Computed values

Cmcm YGe3(010) on I41/amd ScPO4(110)
functional: r2SCAN+rVV10
remark: this method failed a lab check: work of separation
ideal work of separation: 1.04 J/m²